DFT results

| compound | case | functional | remark | ²⁷Al isotropic hyperfine coupling constant [MHz] | b(²⁷Al) = (A_∥ − A_iso)/2 [MHz] |
|---|---|---|---|---|---|
| wurtzite aluminum nitride | Zn substituting for Al next to Ge substituting for Al, charge -1, spin 1/2, about C1 symmetry, nucleus: Al with 4 N at 1.89 to 1.90 Å, 5.21 Å from the atom with the most spin | PBEsol on HSE06 geometries | this charge is never the stable one; the isotropic part lacks core polarization | 16.6 | 0.34 |
| α-alumina | Mo interstitial defect, charge +1, spin 1/2, about Ci symmetry, nucleus: Al with 6 O at 1.80 to 2.17 Å and 1 Mo at 2.26 Å, 2.26 Å from the atom with the most spin, mean of 2 alike | DD-PBE0 on HSE06 geometries | the isotropic part lacks core polarization | -24.2 | 0.71 |